Simulation summary

[ωB97M-V//r2SCAN+rVV10] MoOCl4 adsorbate on the (0001) surface of α-quartz SiO2 with a geminal silanol coverage of 9.7 per nm², non-dissociative adsorption, θ = 0.70 nm⁻² (remark: the same calculation in r2SCAN+rVV10 missed its lab check): E_slab+ads − E_slab − E_ads,free = -0.84 eV
[RPBE-D3//r2SCAN+rVV10] SiHMe3 adsorbed on chlorinated monoclinic HfO2(-111), with 2.3 terminal Cl and 6.9 bridging Cl per nm², non-dissociative adsorption, θ = 0.76 nm⁻² (remark: not checked against measurements): E_slab+ads − E_slab − E_ads,free = -0.42 eV